DFT results

We ran r2SCAN on the (001) surface plane of tetragonal NaRuAs in P4/nmm and found that its work function is 1.84 eV. We ran RPBE on the (001) surface plane of orthorhombic TiWNi6 in Pmm2 and found that its adsorption energy of H by RPBE is -0.54 eV, its adsorption energy of OH by RPBE is -0.64 eV and its adsorption energy of H less that of OH by RPBE is 0.10 eV. We ran r2SCAN+rVV10 on rhombohedral Bi3In3Se8 in R-3m and found that its shear modulus is 9 GPa and its Young's modulus is 25 GPa. We ran r2SCAN on the (100) surface plane of Cr3Si-type Nb3Al and found that its adsorption energy of whole H2O in r2SCAN is -0.90 eV. When CsSbSe2 in P21/c is calculated with r2SCAN, the density is 4.64 g/cm³, the energy above competing phases is -18 meV/atom and the cohesive energy is 2.92 eV/atom. Experiment gives it a density of 4.92 g/cm³ (direct density measurement). When CdZnS2 in P-4m2 is calculated with r2SCAN, the shear modulus is 24 GPa and the Young's modulus is 65 GPa. We ran r2SCAN on Y2(SeO4)3 in Pbcn and found that its density is 3.29 g/cm³, its energy above competing phases is -39 meV/atom and its cohesive energy is 4.66 eV/atom. When tetragonal AuBi2 in I4/mmm is calculated with r2SCAN+rVV10, the density is 13.13 g/cm³, the energy above competing phases is 169 meV/atom, the cohesive energy is 2.77 eV/atom and the states at Fermi level is 0.55 per eV per atom. We ran HSE06+D3 on ZnSnN2 in P3m1 and found that its calculated band gap is 1.99 eV. When tetragonal Ga2GeTe in I-42d is calculated with an optimally tuned hybrid with spin-orbit coupling, the calculated band gap is 0.89 eV. We ran r2SCAN+rVV10 on cubic CsSnBr3 in Pm-3m and found that its magnetic moment is 0.00 μB per atom. We ran r2SCANh on rhombohedral Mg16MnSn15O48 in R3 and found that its calculated band gap is 4.11 eV.